Calculated properties

ordered NbS0.5Se0.5Te (space group P3m1), P3m1 order with 31% unlike pairs by vdW-DF3-opt1 (remark: doubtful: it includes the strain energy of another functional's geometry) => energy relative to the P3m1 order with 8% unlike pairs 0.979 meV/atom